rhombohedral gadolinium chromium borate, (31-42) surface / r2SCAN+U (remark: may be polar) / surface energy σ 1.61 J/m2
Zn2InPN4 (space group I-4) / r2SCAN+rVV10 / E_f -0.47 eV per atom